{"formula": "amorphous HfO2 surface with an OH density of 6.7 nm⁻²", "case": "reaction O-H* + Hf(NMe2)4 → O-Hf(NMe2)3* + HNMe2 (Hf(NMe2)4 = tetrakis(dimethylamido)hafnium) at a full inhibitor layer of 1-hexyne (bound by BuCCH + OH* → C6H9* + H2O; 5.0 per nm²), less one molecule per cell,, slab cell with a surface area of 1.19 nm²", "xc": "rev-vdW-DF2//r2SCAN+rVV10", "remark": "not checked against measurements; a surface atom is drawn up, over an unknown barrier; an unconfirmed saddle; one patch of a glass that a learned potential made", "TS energy relative to separated reactants [eV]": 1.05, "E_a from the adsorbed state [eV]": 1.74, "TS energy on the inhibited surface relative to that on the uninhibited surface, each at its best site [eV]": 2.72}